According to HSE06 on r²SCAN geometries, a Ga atom (bonded to 4 O at 1.82 to 1.87 Å) (the lower in coupling of 2 such) in low-density a-InGaZnO$_4$ (ρ = 5.53 g/cm³) (defect-free, quenched sample 2) (remark: such values missed their lab check; a learned potential made the glass; the sign means little, as η is near 1) has a C_Q (e²qQ/h) of ⁷¹Ga of -19.5 MHz.

According to rev-vdW-DF2, an adsorbed CH layer on Mo–N-terminated β-phase Mo$_2$N(001) (1.08 nm² cell) (remark: not checked against measurements) has an E$_f$ per adsorbate at 0.9 nm⁻² (average, referenced to CH$_4$(g) and H$_2$(g)) of 0.33 eV, an E$_f$ per adsorbate at 3.7 nm⁻² (average, referenced to CH$_4$(g) and H$_2$(g)) of 0.55 eV and an E$_f$ per adsorbate at 5.6 nm⁻² (average, referenced to CH$_4$(g) and H$_2$(g)) of 0.69 eV.

At the transition-state theory on PBE0-D3(BJ) level, the gas-phase reaction Ir(MeCp)(chd) + HF → IrF(chd) + MeCpH (chd: 1,3-cyclohexadiene) (remark: not checked against measurements; the saddle lies below the separated products; the barrier from the reactants' complex may be much higher) shows a log10 of the effective first-order rate constant in s⁻¹ for 100 Pa of coreactant at 200 °C of -11.3, a log10 of the effective first-order rate constant in s⁻¹ for 100 Pa of coreactant at 300 °C of -8.9 and a log10 of the effective first-order rate constant in s⁻¹ for 100 Pa of coreactant at 400 °C of -7.2.

According to r²SCAN+rVV10, rutile-structured TiO$_2$ with 1 aluminum substituted for titanium and 1 interstitially incorporated hydrogen per 16 formula units (lowest arrangement found, stress-free, space group P1) (remark: not checked against measurements; the rutile cell can't hold a distortion that may lower it) has an Al effective coordination number of 6, a maximum deviation of aluminum from its ideal crystallographic position of 0.02 Å, a maximum deviation of oxygen from its ideal crystallographic position of 0.19 Å, an average bond length at the H sites of 0.978 Å, a shortest H–ligand distance of 0.978 Å and a H effective coordination number of 1.